Formula, Case, Functional, Remark, Result
the reaction NHN* → N2* + H* on Cu(111), -, harmonic transition-state theory on rev-vdW-DF2, this method missed its lab check on barriers; the saddle is mainly another motion than the bond's breaking, "base-10 logarithm of the forward reaction rate constant in s⁻¹ at 200 °C 9.3; base-10 logarithm of the forward reaction rate constant in s⁻¹ at 300 °C 10.1; base-10 logarithm of the forward reaction rate constant in s⁻¹ at 400 °C 10.6; 300 °C reverse rate constant per site at unit coverages, log10(k/s⁻¹) -6.2"
the reaction Ir(acac)(CO)2* → Ir(CO)2* + acac* on Ir(111) precovered with 2.5 acac per nm², "1.61 nm² cell, acac: acetylacetonate", harmonic transition-state theory on r2SCAN+rVV10//rev-vdW-DF2, "the same calculation in rev-vdW-DF2 missed its lab check on clean surfaces' barriers; DFT didn't follow the whole path; may be too fast, as any rise to the separated fragments isn't counted", "base-10 logarithm of the forward reaction rate constant in s⁻¹ at 200 °C 1.3; base-10 logarithm of the forward reaction rate constant in s⁻¹ at 300 °C 3.2; base-10 logarithm of the forward reaction rate constant in s⁻¹ at 400 °C 4.6; log10 of the reactive sticking probability at 300 °C, assuming no blocking by the layer 0.0"